HSE06 hybrid DFT predicts that tetragonal Li<sub>2</sub>TlAsO<sub>4</sub> in I-42m has a computed min. direct gap of 4.103 eV.
r²SCAN+D3(BJ)-ATM gives orthorhombic Ca<sub>2</sub>MgPd<sub>2</sub> in Immm (ε<sub>biax</sub> = +1.6% in the (001) plane) a N(E) within ~0.2 eV of E<sub>F</sub> of 0.402 states/eV per atom, a strain energy of 4.153 meV per atom and an average in-plane stress (tensile positive) of 1.846 GPa.
SevenNet-0 (machine-learned potential) predicts that tetragonal CoNi<sub>2</sub>AgAl<sub>4</sub> in P4/mmm has a G<sub>VRH</sub> of 38.67 GPa, a Young's modulus (Voigt–Reuss–Hill average) of 106.4 GPa, a C11 of 218.0 GPa, a C12 of 99.02 GPa, a C13 of 127.6 GPa and a C33 of 150.7 GPa.
DFT (PBEsol) predicts that tetragonal Cu<sub>3</sub>SnTe<sub>4</sub> in I-42m has a B<sub>0</sub> of 58 GPa.
RPA@r²SCAN gives InAl2 in I4/mmm a heat of formation of 0.12 eV/atom.
DFT (PBEsol) gives hexagonal Au<sub>3</sub>Cu<sub>2</sub>In in P-6m2 a G<sub>VRH</sub> of 23.29 GPa, a Young's modulus (Voigt–Reuss–Hill average) of 66.14 GPa, a C11 of 153.1 GPa, a C12 of 133.4 GPa, a C13 of 116.1 GPa and a C33 of 211.9 GPa.
PET-OMAD-S (machine-learned potential) predicts that hexagonal Y<sub>2</sub>ScAl<sub>6</sub> in P6/mmm has a heat of formation of -0.46 eV/atom.
r2SCAN meta-GGA gives YAgSn2S4 in P2/m (-2% uniaxial strain along [001]) a longest Y bond length in the first coordination shell of 2.772 Å and an average transverse strain of 0.789 %.
HSE06 hybrid DFT gives rhombohedral CdZnS<sub>2</sub> in R3m a volume of 22.6 Å³/atom.
PBE0-1/3 predicts that GaAlSSe2 in Cc (-3% biaxial strain in the (001) plane) has a min. optical phonon freq. at Γ (imag. as negative) of 67.65 cm⁻¹.
DFT (PBEsol) gives monoclinic YLu<sub>3</sub>Sb<sub>2</sub>Te<sub>2</sub> in Cm a N(E) within ~0.4 eV of E<sub>F</sub> of 0.386 states/eV per atom, a G<sub>VRH</sub> of 37.14 GPa, a Young's modulus (Voigt–Reuss–Hill average) of 94.27 GPa, a maximum phonon frequency at Γ (simulation cell) of 174.6 cm⁻¹, a formation energy referenced to the R-3m phases of Y<sub>2</sub>SbTe and Lu<sub>2</sub>SbTe of -0.340 meV per atom and a Poisson's ratio (Hill) of 0.269.
r2SCAN meta-GGA predicts that tetragonal Ti<sub>4</sub>Co<sub>2</sub>Al<sub>3</sub>Ga<sub>3</sub> in I4/mmm has a net spin moment of 0.11 μB/atom.